First-principles data

r²SCAN+rVV10 run on La₆SiSb₂Se₃ (space group C2/m) finished: mean Bader basin volume (La) = 24.0 Å³, mean Bader basin volume (Si) = 37.2 Å³, mean Bader basin volume (Sb) = 42.1 Å³, mean Bader basin volume (Se) = 35.0 Å³
r²SCAN run on Sn₂Ca₃Si₄O₁₄ (space group C2/c) finished: electron density of states mass = 2.1 m_e, effective density of conduction states at 300 K = 7.4e+19 per cm³, distance to the next conduction band = 0.14 eV, hole mass = 12 m_e, hole density of states mass = 15 m_e, effective density of valence states at 300 K = 1.4e+21 per cm³